Computed values

α-cristobalite SiO2(101) slab with single (Q3) silanols at a coverage of 4.9 nm⁻², C atom (in C10H18HfNO; bonded to H, 2 C and Hf; one of 5 alike) of the adsorbed product of the step O-Hf(C5H5)(NMe2)2* + iPrOH → O-Hf(C5H5)(NMe2)(OiPr)* + HNMe2 (earlier: HfCp(NMe2)3 binds at O-H and loses NMe2 as HNMe2), coverage 0.61 per nm²
functional: r2SCAN ΔSCF on r2SCAN+rVV10 geometries
remark: its lab check passed, but had no case like this; the product may have lower forms
C 1s XPS peak position on a binding-energy scale zeroed at the adsorbate-free surface's vacuum level and calibrated with one measured line: 290.21 eV